With r2SCAN+D3(BJ)-ATM, we obtain for Sr₃Bi₂O₈ [R3̄m] (remark: without LO-TO splitting) a highest optical phonon frequency at Γ of 736 cm^-1.
With r2SCAN meta-GGA, we obtain for ZnGa₄P₄S [R3m] (remark: without LO-TO splitting) a highest optical phonon frequency at Γ of 385 cm^-1.
Calculations on ScNbSe4 [P2/c] with DFT (PBEsol) (remark: without LO-TO splitting) yield a highest optical phonon frequency at Γ of 277 cm^-1.
Calculations on Bi₂OS₂ [Ibam] (applied [100]–[001] shear of +4.5%) with r2SCAN+D3(BJ) (remark: without LO-TO splitting) yield a highest optical phonon frequency at Γ of 451 cm^-1.
Calculations on KBiF₆ [P312] with r2SCAN meta-GGA (remark: doubtful: it relaxed to a cell whose proportions differ from the given one's by over 8%; without LO-TO splitting) yield a highest optical phonon frequency at Γ of 559 cm^-1.
Calculations on Mn₂HgSeTe₂ [Cm] with HSE06 hybrid DFT (remark: not the ground state; without LO-TO splitting) yield a highest optical phonon frequency at Γ of 206 cm^-1.
With DFT (PBEsol), we obtain for RbSrBiBr₆ [P312] (remark: without LO-TO splitting) a highest optical phonon frequency at Γ of 158 cm^-1.
With DFT (PBEsol), we obtain for Al₄GeHfO₁₀ [Amm2] (at a pressure of 2.5 GPa) (remark: without LO-TO splitting) a highest optical phonon frequency at Γ of 882 cm^-1.
Calculations on Hg5Se3Te2 [R3m] (on the lattice of Cd5Se3Te2) with MACE-MPA-0 (machine-learned potential) (remark: without LO-TO splitting) yield a highest optical phonon frequency at Γ of 156 cm^-1.
With HSE06 hybrid DFT, we obtain for Sr₂NH [P3̄m1] (remark: without LO-TO splitting) a highest optical phonon frequency at Γ of 724 cm^-1.
With DFT (PBEsol), we obtain for ordered Cs₀.₇₅K₀.₂₅Au [Pm3̄m] (remark: without LO-TO splitting) a highest optical phonon frequency at Γ of 70 cm^-1.
Calculations on MgCd₂Se₂Te [Imm2] with HSE06 hybrid DFT (remark: without LO-TO splitting) yield a highest optical phonon frequency at Γ of 275 cm^-1.
Calculations on MgZrNi₂ [Fm3̄m] (applied [001]–[110] shear of +1.5%) with DFT (PBEsol) (remark: without LO-TO splitting) yield a highest optical phonon frequency at Γ of 305 cm^-1.
With DFT (PBEsol), we obtain for ReAlSn [I4mm] (remark: without LO-TO splitting) a highest optical phonon frequency at Γ of 357 cm^-1.
With r2SCAN meta-GGA, we obtain for cubic perovskite CsMgCl₃ (remark: without LO-TO splitting) a highest optical phonon frequency at Γ of 233 cm^-1.
With HSE06 hybrid DFT, we obtain for ordered Mg₀.₅Zn₀.₅Se₀.₅S₀.₅ [P1] (constrained to the MgCdSeS lattice) (remark: without LO-TO splitting) a highest optical phonon frequency at Γ of 303 cm^-1.